Computed values

tetragonal Ta8Au (I4/mmm) by r²SCAN -> atomic volume 17.9 A^3/atom